Task: estimate the HSE06 on r2SCAN geometries result for a Zn atom (bonded to 5 O; 2.56 Å from the defect) at interstitial H (charge -1; as a hydroxyl; nearest metals Zn at 2.3 Å, Zn at 2.6 Å, In at 2.7 Å, In at 2.7 Å and In at 3.0 Å) in amorphous indium-zinc oxide (5:1 In:Zn) (remark: such values missed their lab check; a learned potential made the glass; it may ionize in a larger cell; metals trap two of the electrons, and in HSE06 such forms are almost never as stable as charge +1; includes a lasting rearrangement of the glass).
Answer: quadrupole coupling C_Q of ⁶⁷Zn 24.9 MHz

Q: What does ωB97M-V/C-PCM//B3LYP-D4 give for the aqueous oxidation of the Si-H bond of SiF3-H by peracetic acid with HF (3 extra explicit water molecules, etchant 1 M with components pre-complexed, non-lowest alternative, multi-step oxidation) (remark: this method missed its lab check; probably too high, as this functional overestimates saddles with a long O-O bond)?
A: The Gibbs energy barrier at 25 °C (largest rise from the reactants or any minimum reached first) is 88.1 kJ/mol.

Task: estimate the r2SCAN+rVV10 result for a free-standing (101) slab of polar orthorhombic (Pca21) Hf0.5Zr0.5O2 with 8 cation layers ([001] polar axis, Hf and Zr on alternating atomic planes, adsorption of 3 H2O per face plus transfer of 1 H⁺ from the positive to the negative face in each 37 Å² cell) (remark: not checked against measurements).
Answer: change from the bulk in the spacing between cation layers 7 and 8 (counted from the polarization's positive face) -1.8 %

Q: What does HSE06-D3(BJ)//r2SCAN+rVV10 give for the reaction OH* + H* → H2O(g) (recombinative desorption) at two neighbouring top atoms (In-OH and In-H) on InN(0001) with H background coverage around the reaction site (0.75 ML H coverage, 1.30 nm² surface cell) (remark: r2SCAN+rVV10 missed its lab check on barriers; a structure isn't fully relaxed; its electronic state is in doubt; the surface rearranged as it relaxed)?
A: The reverse barrier (from the adsorbed products) is 0.88 eV.

Task: estimate the HSE06 on r2SCAN geometries result for a Ga atom (bonded to 4 O; 3.97 Å from the defect) at an O vacancy (charge +2; the missing O was bonded to 2 Ga; nearest metals Ga at 2.5 Å, Ga at 2.9 Å, Ga at 3.2 Å, Ga at 3.4 Å and Ga at 3.6 Å) in amorphous Ga2O3 (remark: such values missed their lab check; a learned potential made the glass; includes a lasting rearrangement of the glass).
Answer: quadrupole coupling C_Q of ⁷¹Ga -12.6 MHz

Task: estimate the r2SCAN+rVV10 result for the band of the symmetric Si-Cl stretch of Cl bonded to Si (one mode per cell) at the reacting site after the step O-H* + SiCl4 → O-SiCl3* + HCl on amorphous SiO2 surface model (OH coverage = 4.1 nm⁻²) (supercell cross-section 1.5 nm²) (remark: not checked against measurements; one small patch, and a learned potential made the glass; the product may have lower forms; less sure, as it couples to atoms that were held).
Answer: infrared intensity (per cell, field normal to the surface) 14 km/mol

Q: What does ωB97X-D3(BJ) give for the ligand redistribution ReF6(g) + SiCl4(g) → ReClF5(g) + SiCl3F(g)?
A: The activation entropy at 298 K and 1 bar (from separated reactants, doublet path) is -173.1 J/(mol K) and the zero-point contribution to the activation enthalpy (from separated reactants, doublet path) is 7.2 kJ/mol.

Q: What does binary-encounter-Bethe (BEB) theory on G0W0 levels//ωB97X-D3(BJ) give for gaseous AlMe2 (name: dimethylaluminium) (remark: this method missed its lab check)?
A: The peak total electron-impact ionization cross section is 10.4 Å².

Q: What does r2SCAN+rVV10//rev-vdW-DF2 give for the reaction Al(acac)Cl* → AlCl* + acac* on Al-terminated NiAl(100) (acac: acetylacetonate) (remark: the same calculation in rev-vdW-DF2 missed its lab check; the saddle has no imaginary mode on a rigid slab)?
A: The activation barrier from the adsorbed reactant is 1.19 eV.

Q: What does DFT (PBEsol) give for the band of the bend of NH bonded to two Si (the lower in wavenumber of 2 such; one mode per cell) at the reacting site before the step N-H* + Hf(NMe2)4 → N-Hf(NMe2)3* + HNMe2 on a-Si3N4 with NH2 and NH surface densities of 4.3 and 4.3 nm⁻² (supercell cross-section 1.2 nm²) (remark: not checked against measurements; one small patch, and a learned potential made the glass; rough, from few k-points)?
A: The infrared intensity (per cell, summed over both in-plane directions) is 130 km/mol.

Q: What does rev-vdW-DF2 give for the MoO(OH)Br2 adsorbate on a Mo/Si-terminated (110) slab of tetragonal MoSi2?
A: The shortest bond from adsorbate Mo to surface Si is 2.49 Å, the shortest bond from adsorbate Mo to surface Mo is 2.89 Å, the shortest bond from adsorbate Br to surface Mo is 2.94 Å, the shortest bond from adsorbate O to surface Mo is 2.08 Å, the longest Mo-Br bond length within the adsorbate is 2.66 Å and the longest Mo-O bond length within the adsorbate is 2.09 Å.

Q: What does DD-PBE0 on HSE06 geometries give for a complex of an Au substitutional and Li at an interstitial site (Au_Si–Li_i) in Si (silicon) (charge 0, spin 1, about C3v symmetry, nucleus: Si with 3 Si at 2.33 Å and 1 Au at 2.36 Å, 2.36 Å from the atom with the most spin) (remark: the ground state is unsure)?
A: The net spin on the atom (in its Voronoi cell) is 0.024 electrons.

Task: estimate the RPBE on rescaled rev-vdW-DF2 geometries result for atomic B on the Ru(10-10) surface (1.4 B atoms/nm², most stable site) (remark: the same calculation in rev-vdW-DF2 missed its lab check on pure metals).
Answer: adsorption energy (B taken from gaseous BH3 minus 3/2 H2, negative if exothermic) -1.09 eV

Task: estimate the DFT (PBEsol) result for a single Co adatom on Mo(110) with Zr in a quarter of its top layer (remark: the same calculation in r2SCAN+rVV10 missed its lab check on metal adatoms; functionals disagree on its spin; the added element's arrangement is assumed).
Answer: adsorption energy from the free atom (negative if bound) -5.308 eV

Task: estimate the r2SCAN+rVV10 result for the reaction BCl3(g) + H* → BCl2* + HCl(g) (exchange with a surface group; the two bonds swap partners) at a surface Sn atom next to Ge on Ge(001) surface with a 2×1 surface unit cell and H termination (periodic surface cell, 2.56 nm²) (remark: not checked against measurements).
Answer: adsorption energy before reaction (negative if bound) -0.41 eV, reaction energy (from the separated reactants to the separated products) 0.60 eV, reaction energy (from the separated reactants to the adsorbed products, before desorption) 0.36 eV and desorption energy of the gaseous product 0.24 eV

Task: estimate the DD-PBE0 on r2SCAN geometries result for interstitially incorporated Sr in amorphous Si2N2O (charge state 0, averaged over the lowest-energy site in each cell) (remark: not checked against measurements; a learned potential made the glass; the guest binds to a flaw of the glass in some cells; the glass settled further in some cells).
Answer: solution energy (against a free Sr atom) -3.30 eV

Task: estimate the r2SCAN-D4/SMD//B3LYP-D4 result for Si–N bond cleavage in water of the SiON model cluster Si(OSiH3)2(NH2)–NHSiH3 by HF with added H3PO4 (associative reaction path, 1 M etchant as a preformed complex, 3 added explicit waters) (remark: this method missed its lab check).
Answer: Gibbs energy of the seventh transition state relative to the separated reactants (Si-N breaks, 25 °C) -27.5 kJ/mol and Gibbs energy of the product complex relative to the separated reactants (25 °C) -83.0 kJ/mol

Task: estimate the r2SCAN meta-GGA result for cleavage through a sheet of interstitial H in the (110) plane of GaAs [F-43m] (4.4 H per nm² or 1 per primitive cell of the plane, neutral cell, cut between atomic planes 2.00 Å apart, with Ga and As outermost on both sides) (remark: not checked against measurements; the guests' form in the crystal is probably only metastable).
Answer: change in the rigid work of separation per H atom (from the pure crystal's) -2.04 eV, peak traction (in rigid separation) 10.9 GPa and relative change in the peak traction (from the pure crystal's) -33.7 %

Task: estimate the binary-encounter-Bethe (BEB) theory on G0W0 levels//ωB97X-D3(BJ) result for gaseous AlI2 (name: aluminium diiodide) (remark: not checked against measurements).
Answer: electron-impact ionization rate coefficient (Maxwellian electrons, kT = 2 eV) 9.6e-16 m³/s, electron-impact ionization rate coefficient (Maxwellian electrons, kT = 3 eV) 6.5e-15 m³/s, electron-impact ionization rate coefficient (Maxwellian electrons, kT = 5 eV) 3.4e-14 m³/s and electron-impact ionization rate coefficient (Maxwellian electrons, kT = 10 eV) 1.4e-13 m³/s

Task: estimate the RPBE ΔSCF on r2SCAN+rVV10 geometries result for a C atom (in C2H6Pt; bonded to 3 H and Pt) of reacted Pt(MeCp)Me3 (split into C2H6Pt (on Ni and Si), C6H7 (on Ni and Si) and CH3 (on Si)) on pristine (010) facet of Pnma NiSi (smallest lattice constant b) (surface concentration Γ = 0.89 nm⁻²) (remark: not checked against measurements; the thin slab distorts; the surface is metastable, as it has a lower form; other products may be lower).
Answer: core-level C 1s binding-energy shift (relative to C bonded to 3 H and Pt in gaseous Pt(MeCp)Me3, after adding the adsorbate-free surface's work function) -1.24 eV

Q: What does optB88-vdW//rev-vdW-DF2 give for the reaction Ta(NH2)(Cp)* → TaCp(NH)* + H* on N-terminated ε-TaN(10-11) (remark: the same calculation in rev-vdW-DF2 missed its lab check; the barrier may be too low, as DFT didn't follow the whole path)?
A: The activation barrier from the adsorbed reactant is 0.47 eV.

Task: estimate the HSE06 on r2SCAN geometries result for an O atom (bonded to 1 In and 3 Zn at 1.91 to 2.05 Å) in amorphous indium gallium zinc oxide with an atomic ratio of In:Ga:Zn = 5:1:6 (sample 7, generated by quenching, no defect introduced) (remark: such values missed their lab check; a learned potential made the glass).
Answer: quadrupole coupling C_Q of ¹⁷O -3.16 MHz

Q: What does r2SCAN on HSE06 geometries give for Ni incorporated on the Mg sublattice (NiMg) in MgO (magnesium oxide) (charge +1, spin 1/2, about D4h symmetry, nucleus: Ni with 6 O at 1.94 to 2.13 Å, part of the defect and with the most spin)?
A: The net spin on the atom (in its Voronoi cell) is 0.889 electrons.

Q: What does r2SCAN on HSE06 geometries give for Ni incorporated on the Hf sublattice (NiHf) in zircon-type hafnium silicate (charge 0, spin 1, about C1 symmetry, nucleus: Ni with 6 O at 2.02 to 2.21 Å, part of the defect and with the most spin) (remark: transition-metal guests' couplings missed their lab check; the orbital term is left out, and may be large)?
A: The axial ⁶¹Ni hyperfine coupling b (A∥ = a + 2b) is 2.53 MHz.